Computed values

Formula & Symmetry & Case & Functional & Remark & Formation enthalpy [eV] \\
\hline
GeSi3 & P31m & neutral Li interstitial, 72-atom cell, Si-rich & SevenNet-0 (machine-learned potential) & - & -0.31 \\
Hf2VN3 & P-3m1, trigonal & neutral vanadium vacancy (Vac_V), 24-atom cell, from the pure elements & MACE-MPA-0 (machine-learned potential) & - & 1.31 \\
Sn4GeSi3 & Amm2 & neutral F interstitial, 32-atom cell, from the pure elements & mBEEF & doubtful: it includes the strain energy of another functional's geometry & -2.33 \\
InAl7PAs7 & Cm, monoclinic & neutral As vacancy (V_As) (site 4 of 5), 32-atom cell, from the pure elements & r²SCAN & - & 4.40 \\
V2Te3 & R-3c, rhombohedral & neutral Te-on-vanadium antisite (Te_V), 30-atom cell, Te-rich & PBEsol & - & 2.21 \\
TaMo3S4Te4 & Pm & neutral Te vacancy (site 2 of 4), 24-atom cell, from the pure elements & rVV10 & - & 1.90 \\
AuCuNi3Sn2 & P1, triclinic & neutral Sn-on-Au antisite (Sn_Au), 35-atom cell, from the pure elements & PET-MAD-S 1.6 (machine-learned potential) & - & -0.39 \\
CaIrSn3 & I4mm, tetragonal & neutral Sn self-interstitial (Sn_i), 25-atom cell, from the pure elements & HSE06 & doubtful: it includes the strain energy of another functional's geometry & 1.07 \\
Cr4ZnGaS8 & I-4m2 & neutral Cr vacancy, 28-atom cell, from the pure elements & HSE06 & doubtful: it includes the strain energy of another functional's geometry & 2.76 \\
Y3Sc5N8 & P2/m & neutral N vacancy (site 4 of 4), 32-atom cell, from the pure elements & r²SCAN+D3(BJ) & - & 4.00 \\
Hf2AsP & R3m & neutral As vacancy, 52-atom cell, from the pure elements & PBEsol & - & 3.82 \\
CsPdO6I & P312, trigonal & neutral Cs self-interstitial (Cs_i), 27-atom cell, from the pure elements & PBEsol & - & -1.39 \\
BaZnCr2O8 & R-3, rhombohedral & neutral Cr vacancy (V_Cr), 36-atom cell, from the pure elements & r²SCAN+rVV10 & - & 14.50 \\
Zr2S & P63/mmc, hexagonal & neutral Zr vacancy (V_Zr), 24-atom cell, S-rich & PET-OMat-S (machine-learned potential) & - & 1.06 \\
PdAu3Al & C2/m & neutral N interstitial, 30-atom cell, from the pure elements & HSE06 & doubtful: it includes the strain energy of another functional's geometry & 2.06 \\
NaAlSe2 & I-42d & neutral Al-on-Na antisite, 32-atom cell, from the pure elements & r²SCAN & - & 3.40 \\